NH2/NH-terminated β-Si3N4(0001) (6.0 and 6.0 nm⁻², respectively), reaction N-Ta(NMe2)4* + NH3 + NH3 → N-Ta(NH2)(NMe2)3* + HNMe2 + NH3 (co-reactant's ligand exchange; following N-H* + Ta(NMe2)5 → N-Ta(NMe2)4* + HNMe2; the grafted Ta is bonded to one NH of the surface), A_cell = 1.50 nm² by HSE06-D3(BJ)//r²SCAN+rVV10 -> calculated gap between the highest occupied and lowest unoccupied levels of the unreacted thin slab (surface states included) 4.13 eV, position of the slab's highest filled level on the vacuum scale prior to the reaction step -4.94 eV, energy of the slab's lowest unoccupied state relative to the vacuum level before reaction -0.81 eV, calculated band gap of the thin slab after the reaction step (surface states included, any gas-phase product removed) 4.17 eV, ε_HOMO of the product slab relative to the vacuum level after removal of any volatile product -5.05 eV, vacuum-aligned lowest empty level of the slab after reaction and purge of any gaseous product -0.88 eV
α-cristobalite SiO2(101) at a hydroxyl coverage of 4.9 nm⁻² (one OH per silanol Si), reaction O-GeI3* + H → O-GeI2* + HI (ligand's removal by a hydrogen atom; following O-H* + GeI4 → O-GeI3* + HI; the grafted Ge is bonded to one O of the surface), A_cell = 1.63 nm² by HSE06-D3(BJ)//r²SCAN+rVV10 -> calculated gap between the highest occupied and lowest unoccupied levels of the unreacted thin slab (surface states included) 3.88 eV, position of the slab's highest filled level on the vacuum scale prior to the reaction step -7.61 eV, energy of the slab's lowest unoccupied state relative to the vacuum level before reaction -3.73 eV, calculated band gap of the thin slab after the reaction step (surface states included, any gas-phase product removed) 1.70 eV, ε_HOMO of the product slab relative to the vacuum level after removal of any volatile product -6.72 eV, vacuum-aligned lowest empty level of the slab after reaction and purge of any gaseous product -5.02 eV
(100) silicon with a 2×1 dimer reconstruction and every dimer atom singly H-terminated, etch step H(g) → H (on the site's neighbour Si), with the surface's Si-Si parted (the first reaction of H• near the Si-Si back bond of (*Si)2(*SiH)SiH; biaxially strained by -2%), A_cell = 1.14 nm² by r²SCAN+rVV10 (remark: its k-points omit Γ, so the gap may be too wide) -> calculated gap between the highest occupied and lowest unoccupied levels of the thin slab before reaction, including surface states 1.65 eV, calculated electronic gap of the thin slab model with surface-bound products, counting surface states 0.71 eV
Ge(111), with one H on each top Ge atom, etch step (*Ge)SiBr3 + HF(g) → *GeH + SiBr3F(g) (HF breaking the last Si-Ge back bond), 1.25 nm² cell by HSE06-D3(BJ)//r²SCAN+rVV10 (remark: its k-points omit Γ, so the gap may be too wide) -> calculated gap between the highest occupied and lowest unoccupied levels of the thin slab before reaction, including surface states 1.82 eV, vacuum-referenced highest occupied eigenvalue of the slab prior to the step -5.15 eV, slab LUMO energy vs. vacuum before the reaction step -3.33 eV, calculated thin-slab band gap including surface states at the transition state 1.83 eV, calculated thin-slab band gap including surface states after the reaction step and removal of any gaseous product 1.82 eV, position of the slab's highest occupied electronic level after the step and loss of any gaseous product (vacuum level set to zero) -4.87 eV